First-principles data

Task: estimate the r2SCAN+U result for a neutral vacancy on the oxygen sublattice (V_{O}) in Li2NiHfO4 (P4_122) (under oxygen-rich conditions).
Answer: formation energy 6.2 eV

Q: What does r²SCAN give for a neutral vacancy on the nitrogen sublattice (V_{N}) in Mo36N19 (C2/m) (under nitrogen-rich conditions)?
A: The formation energy is 1.8 eV.

Q: What does r²SCAN give for a neutral Be vacancy in Be2TeSe (I-42d) (Be-rich)?
A: The formation energy is 3.0 eV.

Task: estimate the r2SCAN+rVV10 result for a neutral Mg vacancy in Mg2CoN2 (Cmme) (Mg-rich).
Answer: formation energy 5.3 eV

Q: What does r²SCAN give for a neutral vacancy on the calcium sublattice (V_{Ca}) in CaB4O7 (Pmn2_1) (under calcium-rich conditions)?
A: The formation energy is 11.2 eV.

Task: estimate the r²SCAN result for a neutral vacancy on the oxygen sublattice (V_{O}) in KNa11BiNb3O16 (C2) (under oxygen-rich conditions).
Answer: formation energy 2.4 eV

Task: estimate the r2SCAN+rVV10 result for a neutral vacancy on the sulfur sublattice (V_{S}) in Ba2TeS (R-3m) (under sulfur-rich conditions).
Answer: formation energy 5.0 eV

Q: What does r2SCAN+U give for a neutral O vacancy in Sn8W8O33 (P1) (O-rich)?
A: The formation energy is 1.1 eV.